crystal, symmetry, system, theory, remark, result
tetragonal zirconium niobium oxide (ZrNbO4), #115, biaxially strained by +0.75% in the (001) plane, r²SCAN, -, total energy per atom referenced to zero strain 2.096 meV/atom; average in-plane stress (tensile positive) 4.409 GPa
MgZn2O3, Imm2, -1.2% uniaxial strain along [001], rigid-ion Morse (force field), -, total energy per atom referenced to zero strain 0.205 meV/atom; uniaxial stress (tension positive) -0.439 GPa
rhombohedral scandium aluminum nitride (Sc5Al3N8), #166, under uniaxial strain of -1.5% in the [1-100] direction, r²SCAN, -, total energy per atom referenced to zero strain 3.056 meV/atom; uniaxial stress (tension positive) -6.223 GPa
Li3FeN2, Ibam, +5.4% shear strain between [001] and [100], MACE-MPA-0 (machine-learned potential), -, total energy per atom referenced to zero strain 3.805 meV/atom; shear stress τ 2.391 GPa
Al2AsSb, R3m, +0.75% biaxial strain in the (0001) plane, MACE-MPA-0 (machine-learned potential), -, total energy per atom referenced to zero strain 1.067 meV/atom; average in-plane stress (tensile positive) 0.854 GPa
delafossite CuRhO2, R-3m, +0.8% uniaxial strain along [1-100], GGA-PBEsol, -, total energy per atom referenced to zero strain 0.271 meV/atom; uniaxial stress (tension positive) 1.162 GPa
monoclinic Ni8GeSi7, #8, biaxially strained by +0.8% in the (001) plane, r²SCAN, doubtful, total energy per atom referenced to zero strain 1.399 meV/atom
wurtzite ZnSe, P63mc, "+3% biaxial strain in the (0001) plane, other dimensions held", Stillinger-Weber (force field), -, total energy per atom referenced to zero strain 19.41 meV/atom; average in-plane stress (tensile positive) 4.513 GPa
HgTe, F-43m, +1.5% shear strain between [110] and [001], MACE-MPA-0 (machine-learned potential), -, total energy per atom referenced to zero strain 0.545 meV/atom; shear stress τ 0.315 GPa
rhombohedral tin silicide (SnSi4), #166, biaxially strained by +2.4% in the (10-10) plane, GGA-PBE, -, total energy per atom referenced to zero strain 12.65 meV/atom; average in-plane stress (tensile positive) 3.481 GPa
monoclinic aluminium sulphide, #9, biaxially strained by -1.5% in the (001) plane, MACE-MPA-0+D3(BJ) (machine-learned potential), -, total energy per atom referenced to zero strain 3.282 meV/atom; average in-plane stress (tensile positive) -1.712 GPa
monoclinic zinc germanium dinitride, #14, biaxially strained by -1.5% in the (001) plane, MACE-MPA-0 (machine-learned potential), -, total energy per atom referenced to zero strain 4.817 meV/atom; average in-plane stress (tensile positive) -4.195 GPa
cubic intermetallic CuZr, #221, under uniaxial strain of -0.5% in the [110] direction, PET-OMat-S (machine-learned potential), -, total energy per atom referenced to zero strain 0.079 meV/atom; uniaxial stress (tension positive) -0.311 GPa
tetragonal ZrSi5N8, #82, biaxially strained by +1.5% in the (001) plane, GFN1-xTB (tight binding), -, total energy per atom referenced to zero strain 3.362 meV/atom; average in-plane stress (tensile positive) 3.239 GPa
Y2Sc3N5, C2/m, -1.5% uniaxial strain along [100], PET-OMAD-S (machine-learned potential), -, total energy per atom referenced to zero strain 2.856 meV/atom; uniaxial stress (tension positive) -4.868 GPa
tetragonal thallium aluminum selenide (TlAlSe2), #140, biaxially strained by +2.25% in the (100) plane, PET-MAD-S 1.6 (machine-learned potential), -, total energy per atom referenced to zero strain 5.924 meV/atom; average in-plane stress (tensile positive) 1.529 GPa